According to r2SCAN, YIn₄N₅ (Cmc2₁) has a density ρ of 6.39 g/cm³, an energy relative to the most stable decomposition products of 53 meV per atom and a cohesive energy per atom of 4.18 eV atom⁻¹. According to r2SCAN+rVV10, Ga2TaSe5 (P1) has a density ρ of 5.89 g/cm³, an energy relative to the most stable decomposition products of 31 meV per atom and a cohesive energy per atom of 4.24 eV atom⁻¹. At the r2SCAN+rVV10 level, InC (P3̄m1) shows a density ρ of 4.52 g/cm³, an energy relative to the most stable decomposition products of 227 meV per atom, a cohesive energy per atom of 4.95 eV atom⁻¹ and a D(E_F) of 0.38 per eV per atom. At the r2SCAN+rVV10 level, CuMoS2 (P21/m) shows a density ρ of 5.71 g/cm³, an energy relative to the most stable decomposition products of 77 meV per atom, a cohesive energy per atom of 4.74 eV atom⁻¹ and a D(E_F) of 0.14 per eV per atom. At the r2SCAN+rVV10 level, Sn3S5 (P63/mmc) shows a density ρ of 4.48 g/cm³, an energy relative to the most stable decomposition products of 317 meV per atom, a cohesive energy per atom of 3.43 eV atom⁻¹ and a D(E_F) of 0.53 per eV per atom. At the r2SCAN level, orthorhombic NiGe (Pnma) shows a density ρ of 8.21 g/cm³, an energy relative to the most stable decomposition products of -39 meV per atom, a cohesive energy per atom of 4.52 eV atom⁻¹ and a D(E_F) of 0.28 per eV per atom. At the r2SCAN level, Sr₂MgIn₂N₄ (P6̄m2) shows a density ρ of 5.65 g/cm³, an energy relative to the most stable decomposition products of 171 meV per atom, a cohesive energy per atom of 3.71 eV atom⁻¹ and a D(E_F) of 0.01 per eV per atom. At the r2SCAN+rVV10 level, TiRu₂P₃ (P2₁/c) (without spin polarization) shows a density ρ of 6.87 g/cm³, a cohesive energy per atom of 5.66 eV atom⁻¹ and a D(E_F) of 0.197 per eV per atom.